DFT results

Q: What does DFT-LDA give for a (11-20) film of AgInSe2 (about 9 Å thick (on the ordered crystal's own axes), with S for the outermost Se)?
A: The EA is 5.06 eV.